First-principles data

formula & symmetry & theory & result \\
\hline
LaRu$_{2}$Zn$_{2}$C & P4/mmm, #123 & HSE12 & K$_{0}$ 157 GPa \\
CaIn$_{2}$PbCl$_{6}$ & R3, #146 & PBEsol & electron effective mass m* 1.52 m0 \\